First-principles data

Task: estimate the rev-vdW-DF2 result for inward diffusion of N at the Cu(111) surface (the most weakly bound atom of an adsorbed layer of 5.9 N atoms/nm² (3 per cell), with the others left on the surface, from its most stable site on the surface to that up to 2.15 Å deep) (remark: not checked against measurements; this atom moved to a lower site on the surface, so it may no longer be the most weakly bound; metastable, as a structure with two adatoms bonded lies lower; the highest saddle was missed, so the barrier is only a lower bound; the saddle leads back to the surface on both sides, so it isn't this hop's and may be wrong).
Answer: rate prefactor (300 °C) 9e+12 s⁻¹

Task: estimate the rev-vdW-DF2 result for fluorine in-diffusion at the ferromagnetic cobalt(0001) surface (2.1 F/nm², most stable site at depth ≤ 2.15 Å → most stable site at 2.15–4.3 Å depth) (remark: not checked against measurements; a lower route may have been missed).
Answer: rate prefactor (300 °C) 4.5e+12 s⁻¹